At the r2SCAN level, gold (R-3m, no. 166) shows a 5d orbital population per Au atom (occupied states) of 9.8 and a centre of gravity of the occupied Au 5d states with respect to the Fermi energy of -4.24 eV.

At the r2SCAN level, YPt3As (I4mm, no. 107) shows a 4p orbital population per As atom (occupied states) of 3.5 and a centre of gravity of the occupied As 4p states with respect to the Fermi energy of -5.57 eV.

At the r2SCAN level, ScPd8 (I4/mmm, no. 139) shows a 3d orbital population per Sc atom (occupied states) of 1.6, a centre of gravity of the occupied Sc 3d states with respect to the Fermi energy of -2.61 eV, a 4d orbital population per Pd atom (occupied states) of 9.3 and a centre of gravity of the occupied Pd 4d states with respect to the Fermi energy of -2.55 eV.

According to r2SCAN, AgIn2Ga9 (P4/mmm, no. 123) has a 4d orbital population per Ag atom (occupied states) of 9.7, a centre of gravity of the occupied Ag 4d states with respect to the Fermi energy of -5.62 eV, a 5s orbital population per In atom (occupied states) of 1.2, a centre of gravity of the occupied In 5s states with respect to the Fermi energy of -4.54 eV, a 5p orbital population per In atom (occupied states) of 1.6 and a centre of gravity of the occupied In 5p states with respect to the Fermi energy of -3.81 eV.

At the r2SCAN level, La2Co7 (P63/mmc) shows a 5d orbital population per La atom (occupied states) of 2.6, a centre of gravity of the occupied La 5d states with respect to the Fermi energy of -2.69 eV, a 4f orbital population per La atom (occupied states) of 0.2, a centre of gravity of the occupied La 4f states with respect to the Fermi energy of -1.80 eV, a 3d orbital population per Co atom (occupied states) of 7.8 and a centre of gravity of the occupied Co 3d states with respect to the Fermi energy of -2.50 eV.

According to r2SCAN, YbCo3 (R-3m, no. 166) has a 5d orbital population per Yb atom (occupied states) of 2.3, a centre of gravity of the occupied Yb 5d states with respect to the Fermi energy of -2.89 eV, a 4f orbital population per Yb atom (occupied states) of 13.6, a centre of gravity of the occupied Yb 4f states with respect to the Fermi energy of -0.57 eV, a 3d orbital population per Co atom (occupied states) of 7.7 and a centre of gravity of the occupied Co 3d states with respect to the Fermi energy of -2.67 eV.

According to r2SCAN, CaY5N6 (C2/m) has a 4d orbital population per Y atom (occupied states) of 1.5, a centre of gravity of the occupied Y 4d states with respect to the Fermi energy of -1.52 eV, a 2p orbital population per N atom (occupied states) of 4.2 and a centre of gravity of the occupied N 2p states with respect to the Fermi energy of -1.22 eV.

According to r2SCAN, AgGaS2 (Pna21) has a 4d orbital population per Ag atom (occupied states) of 9.8, an occupied Ag 4d band center relative to the valence band maximum of -2.78 eV, a 4s orbital population per Ga atom (occupied states) of 1.0, an occupied Ga 4s band center relative to the valence band maximum of -8.02 eV, a 4p orbital population per Ga atom (occupied states) of 1.7 and a 3p orbital population per S atom (occupied states) of 4.7.

According to r2SCAN, Sc6MgTe2 (P-62m) has a 3d orbital population per Sc atom (occupied states) of 2.0, a centre of gravity of the occupied Sc 3d states with respect to the Fermi energy of -1.17 eV, a 5s orbital population per Te atom (occupied states) of 1.7, a centre of gravity of the occupied Te 5s states with respect to the Fermi energy of -12.78 eV, a 5p orbital population per Te atom (occupied states) of 4.6 and a centre of gravity of the occupied Te 5p states with respect to the Fermi energy of -4.62 eV.

At the r2SCAN level, ScNiPdSn (F-43m, no. 216) shows a 5s orbital population per Sn atom (occupied states) of 1.4, a centre of gravity of the occupied Sn 5s states with respect to the Fermi energy of -8.44 eV, a 5p orbital population per Sn atom (occupied states) of 3.2 and a centre of gravity of the occupied Sn 5p states with respect to the Fermi energy of -3.60 eV.

At the r2SCAN level, MgPd6Pt (P4/mmm, no. 123) shows a 4d orbital population per Pd atom (occupied states) of 9.3, a centre of gravity of the occupied Pd 4d states with respect to the Fermi energy of -2.60 eV, a 5d orbital population per Pt atom (occupied states) of 9.0 and a centre of gravity of the occupied Pt 5d states with respect to the Fermi energy of -2.81 eV.

According to r2SCAN+rVV10, K2NpGeTe4 (P2/m, no. 10) has a 3p orbital population per K atom (occupied states) of 6.0, an occupied K 3p band center relative to the valence band maximum of -13.94 eV, a 6d orbital population per Np atom (occupied states) of 2.3, a 5f orbital population per Np atom (occupied states) of 4.0, an occupied Np 5f band center relative to the valence band maximum of -1.09 eV and a 4s orbital population per Ge atom (occupied states) of 1.9.

According to r2SCAN, CaScGaS4 (Imma, no. 74) has a 3d orbital population per Sc atom (occupied states) of 1.6, a 4s orbital population per Ga atom (occupied states) of 0.9, an occupied Ga 4s band center relative to the valence band maximum of -7.73 eV, a 4p orbital population per Ga atom (occupied states) of 1.6, a 3p orbital population per S atom (occupied states) of 4.9 and an occupied S 3p band center relative to the valence band maximum of -2.11 eV.

According to r2SCAN, Mn2RhZn (F-43m, no. 216) has a 3d orbital population per Mn atom (occupied states) of 5.6, a centre of gravity of the occupied Mn 3d states with respect to the Fermi energy of -3.20 eV, a 4d orbital population per Rh atom (occupied states) of 8.7, a centre of gravity of the occupied Rh 4d states with respect to the Fermi energy of -2.54 eV, a 3d orbital population per Zn atom (occupied states) of 10 and a centre of gravity of the occupied Zn 3d states with respect to the Fermi energy of -7.30 eV.

According to r2SCAN, Gd2Cu2In (P4/mbm, no. 127) has a 5d orbital population per Gd atom (occupied states) of 2.3, a centre of gravity of the occupied Gd 5d states with respect to the Fermi energy of -2.15 eV, a 4f orbital population per Gd atom (occupied states) of 7.0, a centre of gravity of the occupied Gd 4f states with respect to the Fermi energy of -5.41 eV, a 3d orbital population per Cu atom (occupied states) of 9.7 and a centre of gravity of the occupied Cu 3d states with respect to the Fermi energy of -3.31 eV.

According to r2SCAN, Hf3AuGa3 (C2/m, no. 12) has a 4p orbital population per Ga atom (occupied states) of 2.5 and a centre of gravity of the occupied Ga 4p states with respect to the Fermi energy of -3.10 eV.

At the r2SCAN level, ZnIr2Se4 (Fd-3m) shows a 3d orbital population per Zn atom (occupied states) of 10, an occupied Zn 3d band center relative to the valence band maximum of -7.32 eV, a 5d orbital population per Ir atom (occupied states) of 7.7, an occupied Ir 5d band center relative to the valence band maximum of -2.57 eV, a 4p orbital population per Se atom (occupied states) of 4.5 and an occupied Se 4p band center relative to the valence band maximum of -3.86 eV.

At the r2SCAN level, Ti6RhGa (Amm2, no. 38) shows a 4p orbital population per Ga atom (occupied states) of 2.9 and a centre of gravity of the occupied Ga 4p states with respect to the Fermi energy of -2.50 eV.

According to r2SCAN, LuBiO3 (Pnma) has a 5d orbital population per Lu atom (occupied states) of 1.2, an occupied Lu 5d band center relative to the valence band maximum of -3.36 eV, a 4f orbital population per Lu atom (occupied states) of 14, an occupied Lu 4f band center relative to the valence band maximum of -2.28 eV, a 6s orbital population per Bi atom (occupied states) of 1.7 and an occupied Bi 6s band center relative to the valence band maximum of -8.13 eV.

At the r2SCAN level, LiZn(CO3)(OH) (Pmn21, no. 31) shows a 2p orbital population per O atom (occupied states) of 5.0 and an occupied O 2p band center relative to the valence band maximum of -3.26 eV.

At the r2SCAN+U level, MgV4O4(PO4)4 (P-1, no. 2) shows a 3d orbital population per V atom (occupied states) of 2.9, an occupied V 3d band center relative to the valence band maximum of -3.97 eV, a 3p orbital population per P atom (occupied states) of 1.0, an occupied P 3p band center relative to the valence band maximum of -6.06 eV, a 2p orbital population per O atom (occupied states) of 4.9 and an occupied O 2p band center relative to the valence band maximum of -3.62 eV.

According to r2SCAN+rVV10, Na4Y3SbTe8 (R-3m, no. 166) has a 4d orbital population per Y atom (occupied states) of 1.8, a 5s orbital population per Sb atom (occupied states) of 2.0, an occupied Sb 5s band center relative to the valence band maximum of -8.25 eV, a 5p orbital population per Sb atom (occupied states) of 2.5, a 5s orbital population per Te atom (occupied states) of 1.8 and an occupied Te 5s band center relative to the valence band maximum of -10.23 eV.

According to r2SCAN, La6PtAg (I4/mmm) has a 4d orbital population per Ag atom (occupied states) of 9.7 and a centre of gravity of the occupied Ag 4d states with respect to the Fermi energy of -5.29 eV.

According to r2SCAN, YZr2Ir2In3 (Amm2, no. 38) has a 4d orbital population per Y atom (occupied states) of 2.2, a centre of gravity of the occupied Y 4d states with respect to the Fermi energy of -2.52 eV, a 4d orbital population per Zr atom (occupied states) of 3.0, a centre of gravity of the occupied Zr 4d states with respect to the Fermi energy of -2.56 eV, a 5d orbital population per Ir atom (occupied states) of 8.0 and a centre of gravity of the occupied Ir 5d states with respect to the Fermi energy of -2.84 eV.

At the r2SCAN level, Ba2HfZrN4 (P4mm, no. 99) shows a 2p orbital population per N atom (occupied states) of 4.3 and an occupied N 2p band center relative to the valence band maximum of -1.79 eV.

According to r2SCAN+U, manganese(II) bisulfate (P21/c, no. 14) has a 3d orbital population per Mn atom (occupied states) of 5.1, an occupied Mn 3d band center relative to the valence band maximum of -1.73 eV, a 1s orbital population per H atom (occupied states) of 0.4, an occupied H 1s band center relative to the valence band maximum of -9.29 eV, a 3p orbital population per S atom (occupied states) of 1.3 and an occupied S 3p band center relative to the valence band maximum of -7.37 eV.

At the r2SCAN+rVV10 level, Rb2BeTiSe4 (Fddd) shows a 4p orbital population per Rb atom (occupied states) of 6.0, an occupied Rb 4p band center relative to the valence band maximum of -10.66 eV, a 3d orbital population per Ti atom (occupied states) of 2.7, an occupied Ti 3d band center relative to the valence band maximum of -2.02 eV, a 4p orbital population per Se atom (occupied states) of 4.7 and an occupied Se 4p band center relative to the valence band maximum of -1.91 eV.

According to r2SCAN, Ba2Mg2Al15 (R-3m) has a 5p orbital population per Ba atom (occupied states) of 5.9, a centre of gravity of the occupied Ba 5p states with respect to the Fermi energy of -13.58 eV, a 3p orbital population per Al atom (occupied states) of 2.3 and a centre of gravity of the occupied Al 3p states with respect to the Fermi energy of -3.66 eV.

At the r2SCAN+rVV10 level, Sr3Ca2Bi4 (P21/c, no. 14) shows a 6s orbital population per Bi atom (occupied states) of 1.8, an occupied Bi 6s band center relative to the valence band maximum of -10.33 eV, a 6p orbital population per Bi atom (occupied states) of 4.7 and an occupied Bi 6p band center relative to the valence band maximum of -1.78 eV.

At the r2SCAN level, Li2Ti2Pt2GaAl (P-4m2) shows a 4p orbital population per Ga atom (occupied states) of 2.9, an occupied Ga 4p band center relative to the valence band maximum of -2.55 eV, a 3p orbital population per Al atom (occupied states) of 2.8 and an occupied Al 3p band center relative to the valence band maximum of -2.52 eV.

According to r2SCAN, YNi2RuGa4 (R-3m) has a 4s orbital population per Ga atom (occupied states) of 1.1, a centre of gravity of the occupied Ga 4s states with respect to the Fermi energy of -7.18 eV, a 4p orbital population per Ga atom (occupied states) of 2.2 and a centre of gravity of the occupied Ga 4p states with respect to the Fermi energy of -3.71 eV.

According to r2SCAN+rVV10, C4H4AgN3O2 (Pca21, no. 29) has a 2p orbital population per N atom (occupied states) of 3.4, an occupied N 2p band center relative to the valence band maximum of -5.56 eV, a 1s orbital population per H atom (occupied states) of 0.7 and an occupied H 1s band center relative to the valence band maximum of -6.70 eV.